| formula | case | theory | remark | log10 of the uptake rate on Ru(0001) over that on Si3N4 (150 °C) | log10 of the uptake rate on Ru(0001) over that on Si3N4 (250 °C) | log10 of the uptake rate on Ru(0001) over that on Si3N4 (350 °C) |
|---|---|---|---|---|---|---|
| bare Ru(0001) versus amorphous Si3N4 with 4.3 NH2 and 4.3 NH per nm² | initial uptake of bis(ethylcyclopentadienyl)ruthenium after the inhibitor 1,2,4-triazole (100 Pa; a layer with a one-molecule gap in each cell wherever it stays), precursor at 10 Pa | transition-state theory on optB88-vdW//r2SCAN+rVV10 (no better than guessing on published processes) | r2SCAN+rVV10 missed its lab check on sticking probabilities; first steps on ideal surfaces, not a film's selectivity; one patch of a glass that a learned potential made; the slab has a lower form; this approach missed its lab check on selectivity; uptake on Ru(0001) may be too high; uptake on Si3N4 is rough | 20.4 | 17.2 | 18.2 |